Computed values

[r2SCAN] Fe3PtNi2 [P4/mmm], (110) surface, 5.5 Å film: density of electronic states g(E) within roughly 0.2 eV on either side of the Fermi level = 0.673 states/eV per atom, largest atomic spin magnetic moment = 3.348 μB
[r2SCAN] CaCuSn [P4/nmm]: atomic volume = 23.2 Å3/atom